Simulation summary

According to PBEsol (partly with r2SCAN force constants) + T-matrix and Boltzmann transport, $\mathrm{Si_{Al}}$ in corundum (alumina) (defects of charge -1 at 1 × 10²⁰ cm⁻³, no scattering by free electrons or holes) (remark: the same calculation in r2SCAN missed its lab check on dopants that give free carriers; the defect's scattering is probably a little low; rough, as a distortion around the defect is nearly unstable) has a ⟨τ$_{ph}$-def⁻¹⟩ at 2 THz of 62 ns⁻¹, a ⟨τ$_{ph}$-def⁻¹⟩ at 3 THz of 250 ns⁻¹, a ⟨τ$_{ph}$-def⁻¹⟩ at 4 THz of 48 ns⁻¹, a ⟨τ$_{ph}$-def⁻¹⟩ at 6 THz of 200 ns⁻¹, a ⟨τ$_{ph}$-def⁻¹⟩ at 8 THz of 150 ns⁻¹ and a ⟨τ$_{ph}$-def⁻¹⟩ at 12 THz of 150 ns⁻¹.
At the PBEsol ΔSCF on r2SCAN+rVV10 geometries level, an F atom (bonded to Mo, and to Al of the surface; F-Mo 2.26 Å, F-surface Al 1.81 Å; one of 2 alike) of intact adsorbed MoF6 on bare RuAl(110) (coverage 1.00 per nm²) (remark: not checked against measurements; partly dissociated, with a bond stretched by over 18%; at best metastable, as a reacted form is lower) shows a F 1s CLS vs. Mo-bonded F in gas-phase MoF$_{6}$ (WF of the adsorbate-free surface added) of -4.02 eV.
At the DFT-LDA level, gadolinium–cerium co-doped tetragonal Hf$_{0.5}$Zr$_{0.5}$O$_{2}$ (P42/nmc), on 6.25% and 3.12% of cation sites respectively, with 1.56% of O sites vacant as compensation (zero external stress, random alloy modelled by one Zr$_{15}$Hf$_{14}$Gd$_{2}$CeO$_{63}$ SQS) (remark: not checked against measurements) shows a tr(ε$_{∞}$)/3 of 5.43.
According to r2SCAN+rVV10, the reaction SiH2(g) + H* → SiH3* (insertion in a surface bond) at a surface Si atom on hydrogen-passivated silicon (001) 2×1 surface at −3.0% strain parallel to the surface (periodic surface cell, 2.22 nm²) has a length of the newly formed Si-Si bond in the product of 2.34 Å and an interatomic distance of the newly created Si-H bond in the reaction product of 1.49 Å.
At the rev-vdW-DF2 level, the loss of one H atom from adsorbed CHCHCHCC to the Mo(111) surface, leaving CCHCHCC* and H* (remark: not checked against measurements) shows a reaction energy for separately adsorbed reactants and products of -0.03 eV.
According to r2SCAN on r2SCAN+rVV10 geometries, a free-standing (-201) film of 6 cation layers cut from β (C2/m) Ga2O3 (indexed on a 12.2 × 3.0 × 5.8 Å cell, 2×1 cell, with 6 H2O taken up on each face per 45 Å² cell) (remark: not checked against measurements) has an energy relative to the bulk β (C2/m) phase and free H2O at 0 K of -266.1 meV per cation.
At the ωB97M-V/C-PCM//B3LYP-D4 with no outer waters level, the reaction [Al(H$_{2}$O)$_{6}$]³⁺ + C$_{6}$H$_{12}$NO$_{4}$⁻ ⇌ [Al(C$_{6}$H$_{13}$NO$_{4}$)(OH)(H$_{2}$O)$_{4}$]²⁺ + H$_{2}$O in aqueous solution (ligand, in any protonation state: bicinate) (remark: the same calculation in ωB97M-V/SMD missed its lab check) shows a log10 of the association constant at 25 °C of 27.8.
At the harmonic transition-state theory on r2SCAN+rVV10//rev-vdW-DF2 level, the decomposition of adsorbed SiH$_{2}$ to adsorbed SiH and adsorbed H on silicon-terminated TiSi(210) (indexed with b < c < a) (remark: the same calculation in rev-vdW-DF2 missed its lab check on barriers) shows a log10 of the forward rate constant in s⁻¹ at 200 °C of 7.2, a log10 of the forward rate constant in s⁻¹ at 300 °C of 8.3, a log10 of the forward rate constant in s⁻¹ at 400 °C of 9.1 and a base-10 logarithm of the per-site reverse rate constant in s⁻¹ at 300 °C and unit coverages of 10.7.